First-principles data

| Crystal | System | Theory | Volume per cation site (at the transition state) [Å³] | Calculated band gap (at the transition state) [eV] |
|---|---|---|---|---|
| vacancy-compensated Ga-doped Pca2₁ ZrO2, Ga on 6.25% of cation sites and vacancies on 1.56% of O sites | ε = -2% (biaxial), (001) film, Zr30Ga2O63 SQS supercell, uniform P reversal along the tetragonal-mediated path | r2SCAN+rVV10 | 32.88 | 4.00 |